Computed values

A neutral Sr vacancy in SrCa3Pd4 [P4/mmm] (32-atom cell, from the pure elements) was studied in GGA-PBEsol, where its E<sub>f</sub> equals 2.65 eV.

In<sub>2</sub>Au<sub>8</sub>Ge [Immm] was studied in PET-MAD-S 1.6 (machine-learned potential), where its formation enthalpy equals -0.03 eV per atom.